Calculated properties

We ran optB88-vdW//rev-vdW-DF2 on TaCl5 on the CH3-modified TaSi2(10-12) slab (silicon termination, initial CH3 surface density 6.5 per nm²) (in-plane cell area 1.53 nm²) (remark: a rough estimate, and no saddle; the path's top lies elsewhere) and found that its ΔE_pen of the molecule through the layer, relative to the free gas-phase molecule is 0.25 eV.
When a C-for-Hf substitution in monoclinic HfO2 (net charge -4, off-centre C in the optimised geometry, akin to an interstitial with an adjacent vacancy) is calculated with r2SCAN + T-matrix (remark: not checked against measurements; the defect's scattering is probably a little low; a charged defect's resonance can depend on the cell's size; the host's anharmonic force constants fit less well than usual), the lowest phonon resonance frequency (sharp or broad resonance) in the scattering phase shifts is 3.0 THz.
We ran r2SCAN with HSE06 band edges on Ar in an interstitial position in GaP (remark: the carriers may be the host's own; a lower state may be missing) and found that its trap level Et − Ev (2+/0) is 0.67 eV and its trap depth Ec − Et (2+/0) is 1.59 eV.
We ran HSE06 on r2SCAN geometries on an O atom (bonded to 3 Ga and 1 Zn; 2.65 Å from the defect) at an O vacancy holding two H (charge +2; as one H on metal and a hydroxyl; the missing O was bonded to 1 Ga and 3 Zn; nearest metals Zn at 1.8 Å, Zn at 1.9 Å, Ga at 2.2 Å, Zn at 2.9 Å and Ga at 3.3 Å) in amorphous 1:3:2 indium-gallium-zinc oxide (remark: such values missed their lab check; a learned potential made the glass) and found that its C_Q(¹⁷O) is 2.62 MHz.
We ran PBEsol on the band of the bend of OH bonded to Si (mixed with the Si-O stretch of OH bonded to Si; one mode per cell) at the reacting site before the step O-Hf(OMe)3* + H2S → O-Hf(OMe)2(SH)* + MeOH (earlier: Hf(OMe)4 monomer binds at O-H and loses OMe as MeOH) on α-cristobalite SiO2(101) surface with 4.9 single silanol groups per nm² (in-plane cell area of 1.6 nm²) (remark: such values missed their lab check in r2SCAN+rVV10) and found that its harmonic wavenumber is 883 cm-1.
When the complex formed by a Si-for-Zr substitution and a Si-for-Zr substitution in monoclinic ZrO2 (charge +1, C1 symmetry, local vibrational mode: the highest of 3, mainly a stretch of O-Si) is calculated with RPBE at r2SCAN's lattice (remark: its lab check passed, but had no case like this), the harmonic wavenumber for a supercell of 72 lattice sites with single-k-point sampling is 894 cm-1.
We ran HSE06 on a Pt-for-Be substitution in α-BeO (remark: spin-orbit coupling matters here, and is left out; less sure for a partly filled d or f shell; the host's gap may be too narrow) and found that its trap level Et − Ev (2+/+) is 1.72 eV, its trap depth Ec − Et (2+/+) is 7.84 eV, its trap level Et − Ev (+/0) is 3.36 eV, its trap depth Ec − Et (+/0) is 6.21 eV, its trap level Et − Ev (0/−) is 4.61 eV and its trap depth Ec − Et (0/−) is 4.95 eV.
We ran RPBE on r2SCAN geometries on Nb solute in AuAl2 (Fm-3m) (Δμi ≤ 0 and vacancy E_f ≥ 0 as the only bounds on the rich limits, no limits from other compounds) (remark: the same calculation in r2SCAN missed its lab check) and found that its Q (V_Al mechanism, equilibrium, Au-rich, from the most stable site) is 1.74 eV and its activation energy for Al-vacancy-mediated diffusion at equilibrium under Al-rich conditions, referenced to the most stable site is 2.37 eV.
When the aqueous cleavage of the Si-Ge bond of SiH2(GeH3)-GeH3 (a cluster model of SiGe) by OH⁻ (no further explicit waters, etchant at 1 mol/L, associative path) is calculated with r2SCAN-D4/SMD//B3LYP-D4 (remark: this method missed its lab check; the change with temperature is unreliable; with so few waters the barrier may be far off; ωB97M-V's barriers for Ge and SiGe are far above those from measured etch rates), the log10 of the reaction rate per bond in 1/s from the Eyring equation at 80 °C with 1 M etchant is 8.4.
We ran r2SCAN ΔSCF on HSE06 geometries on a Si atom (bonded to 3 Si at 2.40 to 2.46 Å; 0.0 Å from the defect's centre; 0.2 Å into the Si from the Si/SiO2 interface at the channel's upper face) at a Si dangling bond (backed by three Si) (charge -1; 0.2 Å into the Si from the Si/SiO2 interface at the channel's upper face) in a stack of Al2O3/SiO2/Si(001) (remark: atoms' shifts narrowly missed their lab check; one small model of the interface; the frozen core made Si's shifts 12% too large in test molecules) and found that its silicon 2p core-electron binding energy relative to its average inside the Si with the defect absent is -1.22 eV.
We ran HSE06 on an Os-for-Zn substitution in ZnO (charge +3, spin 1/2, about Cs symmetry, nucleus: Os with 5 O at 1.79 to 2.07 Å, part of the defect and with the most spin) and found that its integrated spin magnetization in the atom's Voronoi volume is 0.699 electrons, its l = 0 projected spin population in the atom's PAW sphere is 0.039 electrons, its atomic p spin population ρp (PAW sphere) is 0.004 electrons, its atomic d spin population ρd (PAW sphere) is 0.702 electrons and its f component of the site's PAW-sphere spin magnetisation is -0.005 electrons.
We ran G0W0@ωB97X-D3(BJ)//ωB97X-D3(BJ) on gaseous Mo(OEt) (name: ethoxomolybdenum) (remark: not checked against measurements) and found that its ionisation energy of occupied level 7, counted from the highest, degenerate levels grouped is 10.6 eV, its ionisation energy of occupied level 8, counted from the highest, degenerate levels grouped is 13.1 eV, its ionisation energy of occupied level 9, counted from the highest, degenerate levels grouped is 13.3 eV, its ionisation energy of occupied level 10, counted from the highest, degenerate levels grouped is 14.0 eV, its ionisation energy of occupied level 11, counted from the highest, degenerate levels grouped is 15.2 eV and its ionisation energy of occupied level 12, counted from the highest, degenerate levels grouped is 15.8 eV.
When polar o-HfO2 with 6.25% of the cations replaced by In and 1.56% of the O sites left vacant as compensation (Hf30In2O63 SQS supercell, one configuration, matched to the polar phase's (111) plane at +2% biaxial strain, own lowest-energy orientation) is calculated with r2SCAN+rVV10 (remark: not checked against measurements), the pseudocubic short-axis length is 5.069 Å, the intermediate pseudo-cubic cell parameter is 5.088 Å and the longest pseudocubic lattice parameter is 5.286 Å.
When the gas-phase ligand exchange Hf(N(CH3)2)4 + Al(CH3)2Cl → Hf(N(CH3)2)3Cl + Al(N(CH3)2)(CH3)2 is calculated with ωB97X-D3(BJ), the ΔS_rxn at 298 K and 1 bar is -17.2 J/(mol K) and the ΔZPE of reaction is 5.6 kJ/mol.
We ran r2SCAN on the complex formed by a Sn-for-Ga substitution and F in an interstitial position in GaN (charge +1, C1 symmetry, local vibrational mode: the highest of 3, mostly of atoms other than the defect's F) (remark: may lie within the host's longitudinal optical band) and found that its squared amplitude of the normalised mass-weighted eigenvector on a nearby N atom (highest value among 3 such atoms) is 0.30, its modal KE fraction (N neighbour, 2.17 Å from defect F) is 0.23, its fractional contribution of a nearby nitrogen atom to the kinetic energy of the mode (2nd highest of 3 such contributions) is 0.12, its squared amplitude of the normalized mass-weighted eigenvector on a nearby N atom (3rd largest value among 3 such atoms) is 0.07 and its fraction of the mode's kinetic energy localized on the defect's F atom is 0.07.
We ran HISS on a dangling bond on a Ge atom back-bonded to three O atoms near the interface between nitrided GeO2 and Ge(001) (5.1 Å into the amorphous GeO2 from interface 1, total charge 0, reaction: Ge• + HCl → Ge-Cl + H) (remark: one path at one site in one model; the released atom ends up bonded, not free; not checked against measurements) and found that its barrier for the forward reaction is 0.93 eV, its backward barrier is 1.31 eV and its ΔE_rxn is -0.38 eV.
When interstitial O at the (11-21) twin boundary in WC-type TaN (one solute atom per 0.66 nm²) is calculated with RPBE (remark: not checked against measurements), the Rice-Wang change in work of separation per solute atom, solute left in its as-cleaved position (negative if embrittling) is -3.35 eV.
When bulk GaSb (F-43m) in which Ge substitutes for 6.25% of the Sb (N_Ge = 1.1×10²¹ cm⁻³) (neutral dopants in a periodic supercell, undoped r2SCAN+rVV10 lattice parameters) is calculated with r2SCAN (remark: the same calculation in HSE06 missed its lab check), the effect of spin-orbit interaction on the optical effective mass m*_opt (pure host, rigid bands, equal hole count) is 29 %.
We ran HSE06 on substitutional Ga on the Si site near the interface of SiO2 on the polar faces of Al0.25Ga0.75N (6.0 Å into the a-SiO2 layer from interface 1 with the (0001) metal face of Al0.25Ga0.75N, bonded to 4 O) (remark: one site in one model; involves a charge at which the stack's own anions bond to each other; this method missed its lab check; includes rebonding) and found that its ΔQ (+1/0) is 6.1 amu^½ Å.
We ran LAK on r2SCAN geometries on a Zn atom (bonded to 4 O; 3.98 Å from the defect) at an O vacancy (charge +2; the missing O was bonded to 4 Zn; nearest metals Zn at 1.9 Å, Zn at 2.0 Å, Zn at 2.2 Å, Zn at 2.5 Å and Zn at 3.4 Å) in amorphous In-Ga-Zn oxide (In:Ga:Zn = 1:1:4) (remark: such values missed their lab check; a learned potential made the glass; includes a lasting rearrangement of the glass) and found that its QCC C_Q for Zn-67 is 50.2 MHz.
We ran optB88-vdW//rev-vdW-DF2 on the reaction CH3C(CH)O* → CH3CCH* + O* on Al-terminated NiAl(100) (remark: not checked against measurements) and found that its ΔrE for separately adsorbed species is -0.94 eV.
We ran optB88-vdW//rev-vdW-DF2 on the reaction SiH3CH3* → CH3* + SiH3* on Si-terminated MnP-type RhSi(011) (axes b < a < c) precovered with 4.4 PF3 per nm² (in-plane cell area 1.58 nm²) (remark: not checked against measurements) and found that its ΔrE for separately adsorbed species is -0.16 eV.
We ran PBEsol ΔSCF on HSE06 geometries on an added O atom (bonded to 2 Si at 1.62 Å with an angle of 150°; 2.4 Å into the amorphous Si3N4 from the interface) at interstitial O (charge 0; 2.4 Å into the amorphous Si3N4 from the interface) in a stack of SiO2 film on Si3N4 (remark: atoms' shifts narrowly missed their lab check; one small model of the interface; atoms move off their sites; includes this model's interface dipole) and found that its oxygen 1s binding energy minus its average over the interior of the amorphous SiO2 lacking the defect is -0.73 eV, its initial-state O 1s CLS vs. the mean line of the defect-free a-SiO2 interior is -0.04 eV and its final-state contribution to the O 1s core-level shift relative to the mean line inside defect-free amorphous SiO2 is -0.69 eV.
We ran HSE06 on C on Si's site near the interface of nitrided SiO2 on the polar faces of 4H-SiC (6.4 Å into the 4H-SiC from interface 2, the C face, (000-1), of 4H-SiC against nitrided SiO2, at a site bonded to 4 C, Fermi level at the VBM of 4H-SiC, against graphite and Si) (remark: one site in one model; not checked against measurements) and found that its E_form(q = 0) is 3.84 eV.
When an O atom (bonded to 3 In; 2.93 Å from the defect) at two interstitial H from a split H2 (charge 0; as one H on metal and a hydroxyl; the metals nearest to either H are Zn at 1.6 Å, Zn at 1.7 Å, In at 2.6 Å, Zn at 2.6 Å and In at 2.6 Å) in amorphous oxide of In and Zn in the atomic ratio 2:1 is calculated with LAK on r2SCAN geometries (remark: such values missed their lab check; a learned potential made the glass), the C_Q(¹⁷O) is -2.85 MHz.
When Al on C's site next to Sn on C's site in C (Fd-3m) (in its lowest form at each charge) is calculated with HSE06, the CTL (+1/0) referenced to the valence band edge, cell volume changed hydrostatically by -1.5% is 3.395 eV, the CTL (+1/0) referenced to the valence band edge, cell volume changed hydrostatically by +1.5% is 3.248 eV, the defect level (+1/0) above Ev with -2% biaxial strain in the (001) plane, in the energetically preferred orientation is 3.139 eV, the defect level (+1/0) above Ev with +2% biaxial strain in the (001) plane, in the energetically preferred orientation is 2.781 eV, the defect level E(+1/0) − Ev in the most stable orientation, uniaxially stressed along [110] to -1% strain is 3.301 eV and the defect level E(+1/0) − Ev in the most stable orientation, uniaxially stressed along [110] to +1% strain is 3.307 eV.
We ran r2SCAN-D4/SMD//B3LYP-D4 on Sn–O bond cleavage in SnF3-OSn(OH)3 (a cluster model of SnO2) by H3PO4 in aqueous solution (explicit solvation by 3 further H2O, 1 mol dm⁻³ etchant, mechanism in which the metal first coordinates the new ligand) (remark: this method missed its lab check; rough, as its top isn't a saddle; the metal has fewer neighbors than in many solids, so may react far more easily than its film; the metal may hold too few waters; ωB97M-V's barriers on metals are below measured ones; forms with a further bridge, which can be much lower, were left out) and found that its ΔG‡(25 °C, largest rise from reactants or any earlier minimum) is 69.3 kJ/mol and its log10 of the reaction rate per bond in 1/s from the Eyring equation at 25 °C with 1 M etchant is 0.6.
We ran ωB97M-V/SMD//B3LYP-D4 on the reaction in which HO2⁻ in water oxidizes the silicon–silicon bond of the Si model cluster SiH2(SiH3)-SiH3 (stepwise oxidation mechanism, +1 explicit H2O, 1 M etchant) (remark: this method missed its lab check; with so few waters the barrier may be far off) and found that its gas-phase electronic term ΔE‡_gas of the Gibbs energy of activation at 25 °C is -132.0 kJ/mol, its continuum solvation correction ΔΔG_solv to the free-energy barrier at 25 °C is 121.7 kJ/mol, its zero-point correction to the Gibbs free energy barrier at 25 °C is 2.4 kJ/mol, its thermal enthalpy contribution to ΔG‡ at 25 °C is 1.5 kJ/mol and its entropy correction (-TΔS) to the Gibbs activation energy at 25 °C is 43.0 kJ/mol.
We ran PBEsol on rescaled r2SCAN geometries on a free-standing 0.44 nm diameter [110] nanowire of Os2Al3 (I4/mmm) (5 atoms per repeat, as Al3Os2) (remark: this method missed its lab check on elements' work functions; partly reconstructed from the ideal cut) and found that its work function Φ is 4.20 eV.
We ran PBEsol on r2SCAN geometries on dissolved Ca in IrO2 (P42/mnm) (rich limits set by the pure elements or spontaneous vacancies, ignoring other compounds) (remark: the same calculation in r2SCAN missed its lab check; this route is in doubt) and found that its activation energy for Ir-vacancy-mediated diffusion at equilibrium under Ir-rich conditions, referenced to the most stable site is 7.47 eV and its Q (V_Ir mechanism, equilibrium, O-rich, from the most stable site) is 4.81 eV.
When a recoiling As atom in InGaAs2 (CuAu-ordered zinc blende structure, bonded to 2 Ga and 2 In, 144-atom cell at 0 K, kicked along [0.53 -1 -0.79], 57° from pointing at a bonded neighbour, on a line that passes 1.5 Å from the In atom 4.7 Å ahead) is calculated with r2SCAN molecular dynamics (remark: not checked against measurements; from the kinematics of one head-on collision with a free atom), the minimum incident H ion energy to transfer the threshold displacement energy (any surviving defect) is 218 eV, the minimum incident He ion energy to transfer the threshold displacement energy (any surviving defect) is 59.2 eV, the minimum incident B ion energy to transfer the threshold displacement energy (any surviving defect) is 25.9 eV, the minimum incident F ion energy to transfer the threshold displacement energy (any surviving defect) is 17.7 eV, the minimum incident Ar ion energy to transfer the threshold displacement energy (any surviving defect) is 12.6 eV and the minimum incident As ion energy to transfer the threshold displacement energy (any surviving defect) is 11.4 eV.
When the etch reaction 1/2 Y2O3(s) + 3 Hacnac(g) → Y(acnac)3(g) + 1.5 H2O(g) (acnac = 4-iminopent-2-en-2-olate) of bulk crystalline Y2O3 (Ia-3) is calculated with RPBE//r2SCAN+rVV10 (remark: only r2SCAN+rVV10 has a lab check's verdict), the ΔE_overall per atom removed is 0.40 eV.